| crystal | theory | work of separation [J/m²] | shortest distance across [Å] | contact potential [eV] |
|---|---|---|---|---|
| fcc Pt (100)/tetragonal Sr₂Nb₅O₉ (001) interface | r2SCAN+rVV10 | 2.63 | 2.42 | 2.90 |